Compound  Case  Functional  Remark  +2/+1 trap level above the Si$_{0.75}$Ge$_{0.25}$ valence band edge [eV]  +1/0 trap level above the Si$_{0.75}$Ge$_{0.25}$ valence band edge [eV]  -1/-2 trap level above the Si$_{0.75}$Ge$_{0.25}$ valence band edge [eV]
Si vacancy with added 2 H near the interface of pseudomorphic Si0.75Ge0.25 on Si(001)  depth in Si = 3.4 Å, relative to interface 1  TASK  one site in one model; one charge is only metastable; the same calculation in HSE06 missed its lab check  -0.48  -0.38  1.02